{"compound": "In2SeTe", "space_group": "#160", "system": "2D sheet, layer number N = 1", "method": "r2SCAN+D3(BJ)", "remark": "doubtful", "E_vac − E_CBM [eV]": 4.32}
{"compound": "As4Ga5P (11-20) surface", "space_group": "#160", "system": "6.0-Å-thick slab", "method": "DFT-PBEsol", "mean NN distance [Å]": 2.413, "slab thickness between the outermost nuclei [Å]": 4.507, "shortest interatomic contact [Å]": 2.321}